How well do first-principles methods describe CrBe12 (I4/mmm)?

### Band gap
| source | value | notes |
|---|---|---|
| GGA-PBEsol | 0.00 eV | calculated |
| r²SCAN | 0.00 eV | calculated |
| GGA-PBE | 0.00 eV | calculated |
| r2SCAN+rVV10 | 0.00 eV | calculated |
| WC | 0.00 eV | calculated |
| measured | 0 eV | a metal, no gap |

### Lattice constant a
| source | value | notes |
|---|---|---|
| GGA-PBEsol | 7.169 Å | calculated |
| measured | 7.219 Å | X-ray diffraction |

### Curie temperature
| source | value | notes |
|---|---|---|
| r²SCAN | 968 K | calculated |
| measured | 50 K | approximate |

### Density
| source | value | notes |
|---|---|---|
| r²SCAN | 2.47 g/cm³ | calculated |
| GGA-PBEsol | 2.492 g/cm³ | calculated |
| measured | 2.437 g/cm³ | X-ray density |
| measured | 2.43 g/cm³ | 298 K |

### Lattice constant c
| source | value | notes |
|---|---|---|
| GGA-PBEsol | 4.099 Å | calculated |
| measured | 4.176 Å | ThMn12 type |
| measured | 4.174 Å | D2b |

### Net moment
| source | value | notes |
|---|---|---|
| GGA-PBE | 0.117 μB/atom | calculated |
| r2SCAN+rVV10 | 0.149 μB/atom | calculated |
| WC | 0.108 μB/atom | calculated |
| GGA-PBEsol | 0.104 μB/atom | calculated |
| r²SCAN | 0.148 μB/atom | calculated |
| measured | 0.023 μB | saturation moment per atom, Mn12Th type |